[DFT (PBE)] orthorhombic Fe3Ni5 (space group Pmm2): magnetic moment = 1.37 μB per atom